Calculations on the gas-phase reaction Ru(C4H6)(CO)3 → Ru(C4H6)(CO)2 + CO (C4H6: butadiene) with PBE0-D3(BJ) yield a reactant Ru-C distance to the leaving group of 1.912 angstrom, a total bond order to the leaving ligand (Wiberg-Mayer analysis) of 0.89, a relaxed force constant of the bond that breaks of 268 N/m, a net Bader charge on the leaving group in the reactant of -0.17 e and an electronic dissociation energy to unrelaxed fragments of 211 kJ mol⁻¹.